- CrGaV2O8 (C2/m): TPSS net spin moment 0.25 μB/atom
- orthorhombic InAl2Co4Mn (Pmmm, #47): DFT (LDA) net spin moment 0.58 μB/atom